[optB88-vdW] ordered Sn0.5Ge0.5Se0.5S1.5 (space group #6): ΔH_f = -0.38 eV per atom
[HSE03] Al4Se3S (space group P3m1), Cl substituting for S, 1 in 4: calculated largest spacing between adjacent energy levels near the Fermi level = 0.711 eV, calculated gap between the highest occupied and lowest unoccupied levels = 0.000 eV